DFT results

[PBEsol ΔSCF on r2SCAN+rVV10 geometries] clean (110) surface of molybdenum, C atom (bonded to 3 C, and to Mo of the surface) of intact adsorbed Pt(MeCp)Me3, coverage = 0.89/nm2 (remark: not checked against measurements; partly dissociated, with a bond stretched by over 18%): core-level C 1s binding-energy shift (relative to C bonded to 3 C and Pt in gaseous Pt(MeCp)Me3, after adding the adsorbate-free surface's work function) = -1.12 eV
[PBEsol ΔSCF on r2SCAN+rVV10 geometries] F-terminated monoclinic HfO2(001) (7.6 bridging F/nm²), C atom (bonded to 2 O) of intact adsorbed CO2, coverage = 0.95/nm2 (remark: not checked against measurements; one of several forms of this termination; the surface is metastable, as it has a lower form; less sure, as electrons probably drifted into a level that the hole pulls down): C 1s XPS peak shift in binding energy, referenced to C with 2 bonded O neighbours in CO2 vapour = -0.55 eV